First-principles data

Crystal & Symmetry & Theory & Reflectance (450 nm) [%] & Reflectance (550 nm) [%] & Reflectance (633 nm) [%] & Reflectance (650 nm) [%] \\
\hline
SrCu$_4$Zn$_4$ & I4/m & DFT-r2SCAN & 59 & 69 & 75 & 77 \\
Rh$_2$ZrAl & P4/mmm & DFT-r2SCAN & 49 & 52 & 50 & 50 \\
Ta$_2$Ru$_5$SiB$_2$ & P4/mbm & DFT-r2SCAN & 49 & 51 & 52 & 51 \\
Ba$_2$RhBi$_6$ & P$\bar{3}$m1 & r2SCAN+rVV10 & 55 & 61 & 64 & 64 \\
LaTiIr & P4/nmm & DFT-r2SCAN & 47 & 43 & 48 & 49 \\
Ti3Pd12Zn & P4/mmm & DFT-r2SCAN & 61 & 64 & 68 & 68 \\
YSn$_3$ & I4/mmm & DFT-r2SCAN & 70 & 71 & 73 & 73 \\
Sc$_3$HfAl$_8$ & P3m1 & DFT-r2SCAN & 55 & 58 & 59 & 58 \\
Rh$_2$Pt & P$\bar{3}$m1 & DFT-r2SCAN & 76 & 81 & 80 & 81 \\
TbReB$_4$ & Pbam & DFT-r2SCAN & 42 & 44 & 44 & 45 \\
Zr$_2$Ru$_5$InB$_2$ & P4/mbm & DFT-r2SCAN & 50 & 48 & 50 & 49 \\
LaYRuPd & F-43m & DFT-r2SCAN & 48 & 52 & 56 & 57 \\
ordered Hf$_{0.5}$Zr$_{0.5}$In & Cmmm & DFT-r2SCAN & 45 & 46 & 48 & 48 \\
BaCu$_2$GaAl$_2$ & Cmcm & DFT-r2SCAN & 57 & 58 & 59 & 58 \\
Cu$_{11}$Sb$_3$ & Amm2 & DFT-r2SCAN & 59 & 63 & 63 & 63 \\
LaMg$_3$Rh & P2$_1$/m & DFT-r2SCAN & 56 & 61 & 63 & 63 \\
Ca$_4$Cu$_2$Ga$_3$ & C2/m & DFT-r2SCAN & 49 & 63 & 67 & 67 \\
Mg$_5$Ni$_6$Si & Immm & DFT-r2SCAN & 46 & 48 & 55 & 56 \\
Mg$_5$Au$_3$ & I4/mcm & DFT-r2SCAN & 79 & 82 & 83 & 84 \\
LaZr$_2$Si$_4$ & Immm & DFT-r2SCAN & 44 & 55 & 59 & 59 \\
Ba2ZnSi3 & Fmmm & DFT-r2SCAN & 39 & 38 & 32 & 32 \\
Nb$_{12}$ZnAl$_3$ & Pmmm & DFT-r2SCAN & 55 & 60 & 61 & 62 \\
Pd$_4$Cu$_7$Au & P$\bar{3}$m1 & DFT-r2SCAN & 54 & 62 & 66 & 66 \\
Y$_2$ZrPd$_3$Al$_3$ & Amm2 & DFT-r2SCAN & 53 & 56 & 53 & 52 \\
ScAgGa$_4$ & Immm & DFT-r2SCAN & 65 & 66 & 64 & 65 \\
ZrAgZn$_{14}$ & Amm2 & DFT-r2SCAN & 71 & 70 & 69 & 70 \\
LaHgSi & Cmcm & DFT-r2SCAN & 49 & 60 & 63 & 62 \\
LaZn5 & P6/mmm & DFT-r2SCAN & 64 & 64 & 59 & 60 \\
Au$_2$ZrGa & Fm$\bar{3}$m & DFT-r2SCAN & 52 & 60 & 66 & 67 \\
LaCu$_9$Si$_4$ & I4/mcm & DFT-r2SCAN & 55 & 58 & 59 & 59 \\
ordered Y$_3$GeSe$_{1.5}$S$_{0.5}$ & C2/m & DFT-r2SCAN & 29 & 32 & 33 & 33 \\
Zr$_2$CoCu & Fm$\bar{3}$m & DFT-r2SCAN & 41 & 45 & 49 & 51 \\